Computed values

- Cd1 Mg1 O3 Zn1 in P21/m: r2SCAN density 5.52 g/cm³, energy above competing phases 91 meV/atom, cohesive energy 3.99 eV/atom
- Mg3 Mn2 N4 in Cm: r2SCAN density 4.21 g/cm³, energy above competing phases 80 meV/atom, cohesive energy 4.17 eV/atom, states at Fermi level 0.07 per eV per atom
- tetragonal BaC2: r2SCAN density 3.86 g/cm³, cohesive energy 5.84 eV/atom; vs expt.: density = 3.9 g/cm³ (X-ray density)
- Cu1 Hf1 Ni1 O4 in Pc: r2SCAN+U density 7.99 g/cm³, energy above competing phases 59 meV/atom
- LaAgRuO4 in P4/mmm: r2SCAN density 6.55 g/cm³, energy above competing phases 271 meV/atom, cohesive energy 5.17 eV/atom
- Ga2 Mg2 O3 in C2/m: r2SCAN density 4.81 g/cm³, energy above competing phases 74 meV/atom, cohesive energy 4.66 eV/atom, states at Fermi level 0.06 per eV per atom
- Li1 O2 Tm1 in I41/amd: r2SCAN density 7.19 g/cm³, energy above competing phases 9 meV/atom
- In1 N2 Y1 in Pna21: r2SCAN density 5.76 g/cm³, energy above competing phases 121 meV/atom, cohesive energy 4.93 eV/atom
- Ba2GaSe3 in C2: r2SCAN density 4.55 g/cm³, cohesive energy 4.19 eV/atom
- Br1 Cu1 H1 O1 in P21/c: r2SCAN+rVV10 density 4.43 g/cm³, energy above competing phases 46 meV/atom, cohesive energy 3.42 eV/atom
- Cu3 Ir1 O5 in P2/m: r2SCAN density 7.87 g/cm³, energy above competing phases 50 meV/atom, cohesive energy 4.45 eV/atom, states at Fermi level 0.18 per eV per atom
- LiMg2BiTe in I212121: r2SCAN+rVV10 density 4.48 g/cm³, energy above competing phases 56 meV/atom, cohesive energy 2.73 eV/atom